Computed values

Formula & Case & Method & Remark & Result \\
\hline
β-Si3N4(0001) functionalized with Si-H (6.0 nm⁻²) and NH (6.0 nm⁻²) & reaction Si-H* + aniline → Si-NHPh* + H2, 1.50 nm² periodic slab, gas held at 10 Pa & transition-state theory on ωB97M-V//r2SCAN+rVV10 & r2SCAN+rVV10 missed its lab check on sticking probabilities & lg(r_net / s⁻¹) per site, competing pathways excluded, T = 150 °C -21.5; lg(r_net / s⁻¹) per site, competing pathways excluded, T = 250 °C -17.6; lg(r_net / s⁻¹) per site, competing pathways excluded, T = 350 °C -14.8; lg(r_net / s⁻¹) per site, competing pathways excluded, T = 450 °C -12.8 \\
clean (111) facet of Cu & reaction Hf(NMe2)4 → C8H23HfN4* + H* (by C-H scission; Hf(NMe2)4 = tetrakis(dimethylamido)hafnium) at a full inhibitor layer of 2,2,6,6-tetramethyl-3,5-heptanedione (enol) (bound by Hthd → C11H19O2* + ½ H2; 1.3 per nm²), less one molecule per cell,, 1.48 nm² periodic slab, gas held at 10 Pa & transition-state theory on r2SCAN+rVV10 & not checked against measurements; assumes that the H is carried off; with estimated vibrations & lg(r_net / s⁻¹) per site, competing pathways excluded, T = 150 °C 2.0; lg(r_net / s⁻¹) per site, competing pathways excluded, T = 250 °C 3.2; lg(r_net / s⁻¹) per site, competing pathways excluded, T = 350 °C 2.0 \\
bare Ru(0001) & reaction Ru(EtCp)2 → C14H17Ru* + H* (by C-H scission; Ru(EtCp)2 = bis(ethylcyclopentadienyl)ruthenium) at a full inhibitor layer of aniline (bound by aniline → C6H6N* + ½ H2; 1.9 per nm²), less one molecule per cell,, 1.57 nm² cell, gas at 10 Pa & transition-state theory on r2SCAN+rVV10 & not checked against measurements; assumes that the H is carried off; with estimated vibrations & lg(r_net / s⁻¹) per site, competing pathways excluded, T = 150 °C 4.2; lg(r_net / s⁻¹) per site, competing pathways excluded, T = 250 °C 4.1; lg(r_net / s⁻¹) per site, competing pathways excluded, T = 350 °C 4.1 \\
SiOCH, modeled as methylated amorphous SiO2 with 2.8 Si-CH3 and 1.4 OH per nm² & reaction BuCHCH2 → C6H12(CH3)* (in which the surface's Si-C bond parts, with what it took from the surface in brackets; BuCHCH2 = 1-hexene), 1.45 nm² periodic slab, gas held at 10 Pa & transition-state theory on HSE06-D3(BJ)//r2SCAN+rVV10 & r2SCAN+rVV10 missed its lab check on sticking probabilities; one patch of a glass that a learned potential made; the slab may have a lower form; with estimated vibrations & lg(r_net / s⁻¹) per site, competing pathways excluded, T = 150 °C -37.0; lg(r_net / s⁻¹) per site, competing pathways excluded, T = 250 °C -30.2; lg(r_net / s⁻¹) per site, competing pathways excluded, T = 350 °C -25.5; lg(r_net / s⁻¹) per site, competing pathways excluded, T = 450 °C -22.2 \\
amorphous Al2O3 film surface with an areal OH density of 7.2/nm² & reaction OH* + MeSH → SMe* + H2O (MeSH = methanethiol), 1.11 nm² periodic slab, gas held at 10 Pa & transition-state theory on HSE06-D3(BJ)//r2SCAN+rVV10 & r2SCAN+rVV10 missed its lab check on sticking probabilities; no saddle was found; one patch of a glass that a learned potential made; the product isn't quite the equation's; the slab has a lower form & lg(r_net / s⁻¹) per site, competing pathways excluded, T = 150 °C -2.7; lg(r_net / s⁻¹) per site, competing pathways excluded, T = 250 °C -2.0; lg(r_net / s⁻¹) per site, competing pathways excluded, T = 350 °C -1.5; lg(r_net / s⁻¹) per site, competing pathways excluded, T = 450 °C -1.1 \\
clean (110) facet of Mo & reaction Mo(NtBu)2(NMe2)2 → Mo(NtBu)(NMe2)2* + NtBu* (Mo(NtBu)2(NMe2)2 = bis(tert-butylimido)bis(dimethylamido)molybdenum) at a full inhibitor layer of 3-hexyne (bound by hexyne → C6H9* + ½ H2; 3.3 per nm²), less one molecule per cell,, 1.54 nm² periodic slab, gas held at 10 Pa & transition-state theory on r2SCAN+rVV10 & not checked against measurements; a higher saddle may lie on the way; from a constrained structure, not a true saddle; the inhibitors move aside, over an unknown barrier; the product can fall back, so it assumes a further step that takes 1 s; with estimated vibrations & lg(r_net / s⁻¹) per site, competing pathways excluded, T = 150 °C -29.5; lg(r_net / s⁻¹) per site, competing pathways excluded, T = 250 °C -25.1; lg(r_net / s⁻¹) per site, competing pathways excluded, T = 350 °C -22.9 \\
native-oxide model for ruthenium consisting of a disordered RuO2 layer on Ru(0001) with 3.8 OH per square nanometre & reaction O-H* + Hf(NMe2)4 → O-Hf(NMe2)3* + HNMe2 (Hf(NMe2)4 = tetrakis(dimethylamido)hafnium) at a full inhibitor layer of aniline (bound by aniline + OH* → C6H6N* + H2O; 3.8 per nm²), less one molecule per cell,, 1.57 nm² periodic slab, gas held at 10 Pa & transition-state theory on optB88-vdW//r2SCAN+rVV10 & not checked against measurements; from a constrained structure, not a true saddle; its electronic state is in doubt; one patch of a glass that a learned potential made; the top may be a constrained point on the way into the layer; with estimated vibrations & lg(r_net / s⁻¹) per site, competing pathways excluded, T = 150 °C 1.1; lg(r_net / s⁻¹) per site, competing pathways excluded, T = 250 °C -0.1; lg(r_net / s⁻¹) per site, competing pathways excluded, T = 350 °C -0.9 \\
clean (110) facet of W & reaction [C4H7O]* + Hf(NEtMe)4 → NEtMe* + [C4H7O]Hf(NEtMe)3* (Hf(NEtMe)4 = tetrakis(ethylmethylamido)hafnium) at a full inhibitor layer of butanal (bound by butanal → C4H7O* + ½ H2; 4.0 per nm²), 1.48 nm² periodic slab, gas held at 10 Pa & transition-state theory on rev-vdW-DF2//r2SCAN+rVV10 & not checked against measurements; from a constrained structure, not a true saddle; the final products' energy is unknown; the top may be a constrained point on the way into the layer; with estimated vibrations & lg(r_net / s⁻¹) per site, competing pathways excluded, T = 150 °C -48.6; lg(r_net / s⁻¹) per site, competing pathways excluded, T = 250 °C -40.8; lg(r_net / s⁻¹) per site, competing pathways excluded, T = 350 °C -35.3 \\